Simulation summary

HfTiFeIr in F-43m by OFR2 → net spin moment 0.2 μ_B/atom
Ca2FeO3Br in P4/nmm, 2D sheet, 1 monolayer by r2SCAN+rVV10 (remark: not the ground state) → net spin moment 0.7 μ_B/atom
Zr2TiGa2 in P4/mbm, (101) slab, t_film = 6.6 Å by DFT (r2SCAN) (remark: doubtful) → net spin moment 0.0 μ_B/atom
YMn2GeSi, slab cut parallel to the (100) plane, about 8 Å thick, with chromium in place of the outermost manganese by AM05 → net spin moment 0.9 μ_B/atom